First-principles data

Q: What does r2SCAN give for TiPtGa2 (Cmcm)?
A: The atomic volume is 15.8 Å^3/atom.

Q: What does r2SCAN give for SrLaNi8B2 (P6/mmm)?
A: The atomic volume is 12.8 Å^3/atom.

Q: What does r2SCAN give for Y4MgIr (F-43m)?
A: The atomic volume is 27.3 Å^3/atom.

Task: estimate the r2SCAN result for Cu4InSb (F-43m).
Answer: atomic volume 15.3 Å^3/atom

Q: What does r2SCAN give for NaNi4P3 (P4/mmm)?
A: The atomic volume is 12.8 Å^3/atom.

Task: estimate the r2SCAN+rVV10 result for TlInCl4 (I4_1/amd).
Answer: atomic volume 34.9 Å^3/atom

Q: What does r2SCAN+rVV10 give for GaSnS3 (P2_1)?
A: The atomic volume is 23.0 Å^3/atom.

Task: estimate the r2SCAN result for Sc4GeAsTe2 (P2/m).
Answer: atomic volume 23.1 Å^3/atom

Task: estimate the r2SCAN+rVV10 result for CsPuGeSe3 (P2_1/m).
Answer: atomic volume 33.5 Å^3/atom

Q: What does r2SCAN+U give for CuRuTeO6 (C2/c)?
A: The atomic volume is 11.3 Å^3/atom.

Task: estimate the r2SCAN result for Y2Cu2SnGe (P3m1).
Answer: atomic volume 20.2 Å^3/atom

Q: What does r2SCAN+rVV10 give for FrAuPaTe3 (Cmcm)?
A: The atomic volume is 36.4 Å^3/atom.

Q: What does r2SCAN+rVV10 give for Tl3CeY2Se6 (C2/m)?
A: The atomic volume is 29.4 Å^3/atom.

Task: estimate the r2SCAN result for Ni2MnAl (Fm-3m).
Answer: atomic volume 12.0 Å^3/atom

Task: estimate the r2SCAN result for Mg13Ir (C2/m).
Answer: atomic volume 21.0 Å^3/atom

Q: What does r2SCAN give for Nb2Ni3Ge (P6_3/mmc)?
A: The atomic volume is 13.3 Å^3/atom.

Q: What does r2SCAN+rVV10 give for Rb4HoTm3Se8 (R-3m)?
A: The atomic volume is 29.3 Å^3/atom.

Q: What does r2SCAN give for Rh5Al2Si (Pbam)?
A: The atomic volume is 13.3 Å^3/atom.

Q: What does r2SCAN give for Sc2TiZnC (P4/mmm)?
A: The atomic volume is 16.8 Å^3/atom.

Q: What does r2SCAN give for Nb6FeRh (Pm-3)?
A: The atomic volume is 16.9 Å^3/atom.

Q: What does r2SCAN+U give for Bi2NiCoO6 (P2_1/c)?
A: The atomic volume is 11.3 Å^3/atom.

Task: estimate the r2SCAN result for CoIr2 (P-3m1).
Answer: atomic volume 13.3 Å^3/atom

Task: estimate the r2SCAN result for Sc2Pd3Ga2 (C2/m).
Answer: atomic volume 17.1 Å^3/atom

Task: estimate the r2SCAN result for Rb2K3IrO6 (C2/m).
Answer: atomic volume 17.8 Å^3/atom

Task: estimate the r2SCAN+rVV10 result for SrPoS3 (Pna2_1).
Answer: atomic volume 26.7 Å^3/atom

Q: What does r2SCAN+rVV10 give for PtBr2 (P2_1/c)?
A: The atomic volume is 26.8 Å^3/atom.

Q: What does r2SCAN+rVV10 give for C11H15BO3 (P-1)?
A: The atomic volume is 8.7 Å^3/atom.

Q: What does r2SCAN give for MnNi5Ge (P4/mmm)?
A: The atomic volume is 12.0 Å^3/atom.

Task: estimate the r2SCAN result for Ta4Mn2Si5 (Ibam).
Answer: atomic volume 14.3 Å^3/atom

Q: What does r2SCAN+rVV10 give for CsNpCl6 (R-3m)?
A: The atomic volume is 33.6 Å^3/atom.

Task: estimate the r2SCAN result for Mg4PdGa (I422).
Answer: atomic volume 19.2 Å^3/atom

Q: What does r2SCAN+U+rVV10 give for TlCrGe2Cl8 (P-3)?
A: The atomic volume is 24.9 Å^3/atom.